crystal & system & method & remark & result \\
\hline
bare Si(100) in the p(2×2) buckled-dimer reconstruction & Al atom (bonded to 2 C and Cl, and to Si of the surface) of intact adsorbed AlMe2Cl, adsorbate coverage of 0.85 per nm² & r2SCAN ΔSCF on r2SCAN+rVV10 geometries & its lab check passed, but had no case like this; partly dissociated, with a bond stretched by over 18%; its calibration, in a metal, may not carry over; at best metastable, as a reacted form is lower & core-level Al 2p3/2 binding energy (from the vacuum level of the adsorbate-free surface, calibrated to one measured line) 77.99 eV \\
bare RuAl(110) & surface Al atom (bonded to 6 Ru and 3 Al, and to Cl of the adsorbate; level with the adsorbate-free surface's top heavy atom) beside reacted SiHCl3 (split into Cl2Si (on Ru), H (on Ru) and Cl (on Al and Ru)), coverage 1.00 per nm² & r2SCAN ΔSCF on r2SCAN+rVV10 geometries & its lab check passed, but had no case like this; its calibration, in a metal, may not carry over; other products may be lower & core-level Al 2p3/2 binding energy (from the Fermi level, calibrated to one measured line) 72.27 eV \\
bare α-Al2O3(0001) & surface Al atom (bonded to 3 O, and to Cl of the adsorbate; 0.2 Å above the adsorbate-free surface's top heavy atom) beside intact adsorbed Cl2, coverage 0.73 per nm² & HSE06 ΔSCF on r2SCAN+rVV10 geometries & its lab check passed, but had no case like this; its calibration, in a metal, may not carry over; at best metastable, as a reacted form is lower & core-level Al 2p3/2 binding energy (from the vacuum level of the adsorbate-free surface, calibrated to one measured line) 78.88 eV \\
clean Al(111) & surface Al atom (bonded to 6 Al, and to N of the adsorbate; 0.5 Å above the adsorbate-free surface's top heavy atom) beside the adsorbed product of the step Hf(NMe2)4 → Hf(NMe2)3* + NMe2*, adsorbate coverage of 0.91 per nm² & PBEsol ΔSCF on r2SCAN+rVV10 geometries & its lab check passed, but had no case like this; the product may have lower forms & core-level Al 2p3/2 binding energy (from the Fermi level, calibrated to one measured line) 73.03 eV; core-level Al 2p3/2 binding-energy shift (relative to the substrate's own line) 0.39 eV \\
clean NiAl(110) & surface Al atom (bonded to 6 Ni and 4 Al, and to Cl of the adsorbate; 0.1 Å below the adsorbate-free surface's top heavy atom; one of 3 alike) beside reacted WCl6 (split into Cl4W (on Al and Ni) and 2 × Cl (on Al and Ni)), adsorbate coverage of 1.08 per nm² & PBEsol ΔSCF on r2SCAN+rVV10 geometries & its lab check passed, but had no case like this; its calibration, in a metal, may not carry over; other products may be lower & core-level Al 2p3/2 binding energy (from the Fermi level, calibrated to one measured line) 72.90 eV \\
bare amorphous InGaZnO4 & Al atom (bonded to O and 2 C, and to O of the surface) of intact adsorbed AlMe2(OiPr), coverage 0.86 per nm² & r2SCAN ΔSCF on r2SCAN+rVV10 geometries & its lab check passed, but had no case like this; one small patch, and a learned potential made the glass; its calibration, in a metal, may not carry over & core-level Al 2p3/2 binding energy (from the vacuum level of the adsorbate-free surface, calibrated to one measured line) 78.57 eV \\
clean AlN(10-10) & surface Al atom (bonded to 3 N, and to S of the adsorbate; 0.1 Å below the adsorbate-free surface's top heavy atom) beside intact adsorbed EtSH, adsorbate coverage of 1.08 per nm² & HSE06 ΔSCF on r2SCAN+rVV10 geometries & its lab check passed, but had no case like this; its calibration, in a metal, may not carry over; at best metastable, as a reacted form is lower & core-level Al 2p3/2 binding energy (from the vacuum level of the adsorbate-free surface, calibrated to one measured line) 77.86 eV \\
(101) surface of α-cristobalite SiO$_2$ with a single-silanol density of 4.9 nm⁻² & Al atom (bonded to F and 2 C, and to O of the surface) of intact adsorbed AlMe2F, adsorbate coverage of 0.61 per nm² & HSE06 ΔSCF on r2SCAN+rVV10 geometries & its lab check passed, but had no case like this; its calibration, in a metal, may not carry over & core-level Al 2p3/2 binding energy (from the vacuum level of the adsorbate-free surface, calibrated to one measured line) 79.28 eV \\
clean Ir(111) & Al atom (in AlCl2; bonded to 2 Cl, and to 3 Ir of the surface) of the adsorbed product of the step AlCl3 → AlCl2* + Cl*, adsorbate coverage of 0.98 per nm² & RPBE ΔSCF on r2SCAN+rVV10 geometries & its lab check passed, but had no case like this; its calibration, in a metal, may not carry over; the product may have lower forms & core-level Al 2p3/2 binding energy (from the Fermi level, calibrated to one measured line) 73.06 eV \\
(0001)-oriented β-Si$_3$N$_4$ with surface concentrations of 6.0 × 10¹⁴ NH$_2$/cm² and 6.0 × 10¹⁴ NH/cm² & Al atom (bonded to 3 C, and to N of the surface) of intact adsorbed AlMe3, adsorbate coverage of 0.67 per nm² & PBEsol ΔSCF on r2SCAN+rVV10 geometries & its lab check passed, but had no case like this; its calibration, in a metal, may not carry over & core-level Al 2p3/2 binding energy (from the vacuum level of the adsorbate-free surface, calibrated to one measured line) 75.93 eV \\